{"formula": "TiMoS2Te2", "sg": "P3m1", "xc": "PBEsol", "density of electronic states g(E) within roughly 0.2 eV on either side of the Fermi level [states/eV per atom]": 0.431}
{"formula": "palladium phosphide PdP₂", "sg": "C2/c, no. 15", "xc": "PBEsol", "atomic volume [Å³ per atom]": 16.5}
{"formula": "intermetallic Pd₂InBi", "sg": "Pmn2₁, no. 31", "xc": "r2SCAN", "atomic volume [Å³ per atom]": 20.1}
{"formula": "intermetallic Mo₆PtNi", "sg": "P4/mmm, no. 123", "xc": "vdW-DF-cx", "computed band gap E_g [eV]": 0.00}